Computed values

r²SCAN+rVV10 run on Ga0.75Sc0.25N with 8.33% cation-site In doping in the layered-hexagonal (h-BN-type) phase, layers held planar, cell and ions relaxed to zero stress, single Ga32Sc12In4N48 SQS cell finished: effective coordination number of N = 4.0, average bond distance of N to its bonded neighbors = 2.031 Å